With DD-PBE0, we obtain for interstitial O in amorphous InGaZnO4 (at a site where it rests at charge 0 as a peroxide ion, with O bonded to In at 2.24 Å, In at 2.25 Å, In at 2.30 Å, and O bonded to Ga at 2.09 Å, Ga at 2.32 Å) (remark: a learned potential made the glass; not checked against measurements, and a related check on crystals missed; a single hole may be bound too weakly; one site in one model) an effective two-electron correlation energy (U_eff) of -0.17 eV.
With r²SCAN, we obtain for w-Al0.67Sc0.33N:Ga with Ga at 16.7% of cation sites (uniform switching path through layered-hexagonal, (0001) film, ε_biax = 0%, one quasirandom Al24Sc16Ga8N48 cell) (remark: not checked against measurements) a ferroelectric switching barrier of 276.8 meV per formula unit and a total energy change on polarization reversal with the dopant configuration frozen of 1.9 meV per formula unit.